DFT results

## Co3FeN [Pm-3m, cubic], uniaxial strain ∥ [110]: -1.2%
HSE06 results
net magnetic moment μ: 1.60 μ_B/atom

## Ga2Ti2Fe [P4/mbm, tetragonal], under biaxial strain of +3% in the (001) plane, other dimensions fixed
OFR2 results
net magnetic moment μ: 0.21 μ_B/atom

## CoAu7 [Fm-3m, cubic]
HSE06 results
remark: not the ground state
net magnetic moment μ: 0.26 μ_B/atom

## PdCo [R-3m, rhombohedral], under an applied pressure of 10 GPa
r2SCAN-L results
net magnetic moment μ: 1.06 μ_B/atom
expt.: PdCo (phase not stated) at ambient pressure: saturation moment per atom 1.16 μB

## Mn2TmGe2 [I4/mmm, tetragonal], under biaxial strain of +3% in the (110) plane, other dimensions fixed
rMS-RPBEl results
net magnetic moment μ: 1.22 μ_B/atom

## MnY2S4 [Cmc2_1, orthorhombic], (001)-layered antiferromagnetic order
HSE06 results
net magnetic moment μ: 0.00 μ_B/atom

## B2 MnNi, uniaxial strain ∥ [001]: -1%
HSE06 results
net magnetic moment μ: 2.50 μ_B/atom

## CoW [Pm-3m]
r2SCAN results
remark: not the ground state
net magnetic moment μ: 1.16 μ_B/atom

## α-O [C2/m], +2% uniaxial strain along [010]
r2SCAN+rVV10 results
remark: doubtful: a reported test of magnetic order or of stability may not show what is said of it
net magnetic moment μ: 1.00 μ_B/atom

## CaFeSb2O6 [R3]
LDA results
net magnetic moment μ: 0.40 μ_B/atom

## MnTbSb2 [P4/nmm, tetragonal], under biaxial strain of +2.4% in the (001) plane, other dimensions fixed
PBEsol results
net magnetic moment μ: 1.44 μ_B/atom

## Zr4CrN5 [R-3m]
PBEsol results
net magnetic moment μ: 0.20 μ_B/atom